unimolecular decomposition TeO$_2$Br⁻ → Br⁻ + TeO$_2$ in vacuum | ωB97M-V//ωB97X-D3(BJ) (remark: not checked against measurements) | 0 K dissociation energy: 1.90 eV
amorphous Si3N4 with 4.3 NH2 and 4.3 NH per nm², reaction NH2* + aniline → NHPh* + NH3, 1.16 nm² cell | rev-vdW-DF2//r²SCAN+rVV10 (remark: r2SCAN+rVV10 missed its lab check on barriers; its edge-sharing tetrahedra may be unusually reactive; one patch of a glass that a learned potential made; the slab has a lower form) | transition-state energy relative to the separated reactants: 0.90 eV